crystal & symmetry & method & formation energy [eV per atom] \\
\hline
Mg2RuAl & P63/mmc & PBEsol & -0.17 \\